Formula  Case  Functional  Remark  Result
non-crystalline InGaZnO₄ formed by cooling at 3 kelvin per picosecond  hydroxyl's O at interstitial H (charge -1; with two electrons trapped on metals)  r2SCAN ΔSCF  a learned potential made the glass; some sites may ionize in a larger cell; some sites aren't minima in HSE06; most sites include a lasting rearrangement of the glass; most sites are probably less stable than at charge +1  1σ of the O 1s CLS (N = 28 sites) 0.55 eV
amorphous In-Ga-Zn oxide (In:Ga:Zn = 3:1:2)  O atom (of those within 4 Å) whose 1s level changes most at an O vacancy holding one H (charge -1; with two electrons trapped on metals)  HSE06 ΔSCF on r2SCAN geometries  not checked against measurements; a learned potential made the glass; most sites may ionize in a larger cell; some sites include a lasting rearrangement of the glass; most sites are probably less stable than at charge +1  1σ of the O 1s CLS (N = 10 sites) 0.48 eV